| Crystal | Symmetry | System | Functional | Remark | Result |
|---|---|---|---|---|---|
| Ga2SnBi2 | No. 139 | (101) surface, 7.5 Å film | PBEsol+D3 | doubtful | mean density of states in a window of roughly ±0.2 eV centred on E_F 0.457 states/eV per atom |
| FeIr3 | No. 123 | Bi-for-Ir substitution (site 2 of 2), 1 in 24 | r2SCAN | - | mean density of states in a window of roughly ±0.4 eV centred on E_F 0.881 states/eV per atom; degree of spin polarisation around E_F -2.69 %; maximum spin magnetic moment on a single atom 3.307 μ_B |
| orthorhombic Cu2ZnGeS4 | - | Si-for-S substitution (site 1 of 3), 1 in 16 | r2SCAN | - | cell parameter a 7.270 angstrom; lattice constant b 6.576 angstrom; lattice parameter c 6.238 angstrom; average nearest-neighbor distance at the 4-coordinate dopant site 2.325 angstrom; atomic volume change ΔΩ/Ω_0 0.589 % |
| Mg2Cr3GaS8 | No. 166 | neutral antisite Cr on the Mg sublattice, 28-atom cell | HSE06 | not the ground state | calculated electronic gap between occupied and empty levels 0.000 eV; M_tot per cell 22 μ_B; maximum spin magnetic moment on a single atom 3.665 μ_B |